Computed values

compound	symmetry	functional	remark	ΔE$_{f}$ [eV/atom]
BeCd$_{3}$S$_{3}$Te	P3m1	SCAN+rVV10	doubtful: it includes the strain energy of another functional's geometry	-0.64
Ga$_{5}$InB$_{2}$Sb$_{8}$	R3m	r²SCAN	-	0.05